DFT results

MnAu2Al (Fm-3m), (110) surface, 4.5 Å film
functional: PW91
work function: 4.32 eV

CaMgSi (P-6m2), (11-20) surface, 9.1 Å thick film
functional: GGA-PBEsol
work function: 3.84 eV

B20 NiSi, (001) surface, 8.9 Å thick film
functional: LDA
work function: 4.85 eV
measured: NiSi (Pnma): work function = 4.82 eV

3R-LaCuO$_2$, (10-10) surface, 7.8 Å thick film
functional: WC
work function: 3.12 eV